First-principles data

Q: What does r2SCAN give for an O atom (bonded to 2 In and 2 Ga at 2.02 to 2.24 Å) in low-density amorphous structure of InGaZnO4 at 5.24 grams per cubic centimetre (defect-free, melt-quenched sample 3) (remark: such values missed their lab check; a learned potential made the glass)?
A: The ¹⁷O quadrupolar coupling constant C_Q is -3.12 MHz and the η_Q is 0.52.